Calculated properties

gas-phase ion-pair formation e⁻ + AuMe3(PMe3) → AuMe3⁻ + PMe3⁺ + e⁻
functional: CCSD(T)//ωB97X-D3(BJ)
remark: not checked against measurements
thermochemical threshold energy at 0 K: 8.46 eV

gas-phase negative ion formation via e⁻ + BH2(NiPr2) → BH(NiPr2)⁻ + H
functional: B2GP-PLYP-D3(BJ)//ωB97X-D3(BJ)
remark: not checked against measurements
thermochemical threshold energy at 0 K: 4.56 eV